First-principles data

LaCuF6 (space group R-3m) by r2SCAN meta-GGA → magnetic moment 0.25 μB per atom
Ba2Cu2PAs (space group P-6m2), ε_biax = -1.5% in the (10-10) plane by PET-OMAD-S (machine-learned potential) → volume 23.0 Å³ per atom
KNaSr2Cl6 (potassium sodium strontium chloride) (space group R3) by DFT (PBEsol) → volume 30.5 Å³ per atom
W-Os compound W6Os7 (space group R-3m), at the lattice parameters of W6Fe7 by HSEsol → density of states within about 0.4 eV of the Fermi level 0.519 states/eV per atom
Pd-Mg-Al compound Pd4Mg3Al (space group Im-3m) by r2SCAN meta-GGA → volume 15.2 Å³ per atom
V2GaS4 (vanadium gallium sulfide) (space group I4_1/amd), uniaxial [110] strain of -2% by DFT (PBEsol) → magnetic moment 0.00 μB per atom
Pt-Co-Al compound Pt3Co3Al2 (space group Pmmm) by r2SCAN meta-GGA → volume 13.3 Å³ per atom
Cu3Pb3Se5Te (space group P3m1) by r2SCAN meta-GGA → density of states within about 0.4 eV of the Fermi level 0.567 states/eV per atom
LaAlSe2 (space group Cm), at 6 GPa by AM05 → volume 22.1 Å³ per atom
HfZr5C3N3 (space group Cm), -3.6% (001) biaxial strain, out-of-plane dimension fixed by r2SCAN meta-GGA → mean distance to the nearest neighbour 2.229 Å, shortest distance from C to its first shell of neighbours 2.217 Å, longest distance from C to its first shell of neighbours 2.321 Å
V-Co-Cd compound VCoCd2 (space group P4/mmm) by MACE-MPA-0 (machine-learned potential) → formation energy 0.40 eV per atom
YSbSe3 (space group Cc) by DFT (PBEsol) → volume 25.3 Å³ per atom